Computed values

At the RPBE//r2SCAN+rVV10 level, the reaction O-AlMe(OiPr)* + H2O2 → O-Al(OMe)(OiPr)* + H2O (oxidant's insertion; following O-H* + AlMe2(OiPr) → O-AlMe(OiPr)* + CH4; the grafted Al is bonded to one O and one OH of the surface) on α-cristobalite SiO2(101) with 4.9 single silanols per nm² (1.63 nm² cell) (remark: not checked against measurements) shows an adsorption energy before reaction (negative if bound) of -0.37 eV, a reaction energy (from the separated reactants to the separated products) of -3.41 eV, a reaction energy (from the separated reactants to the separated products, at the best site found) of -3.51 eV, a reaction energy (from the separated reactants to the adsorbed products, before desorption) of -3.44 eV and a desorption energy of the gaseous product of 0.03 eV.